{"compound": "amorphous InGaZnO4", "system": "O atom (bonded to 2 In, 1 Ga and 1 Zn; 3.11 Å from the defect) at an O vacancy holding one H (charge -1; as H on metal; the missing O was bonded to 1 In and 3 Ga; nearest metals Ga at 2.0 Å, Ga at 2.2 Å, Ga at 2.5 Å, In at 2.5 Å and In at 2.9 Å)", "method": "r2SCAN", "remark": "such values missed their lab check; a learned potential made the glass; metals trap two of the electrons, and in HSE06 such forms are almost never as stable as charge +1", "¹⁷O quadrupole coupling C_Q (eQV_zz/h) [MHz]": 3.20, "electric-field-gradient (EFG) asymmetry η": 0.61}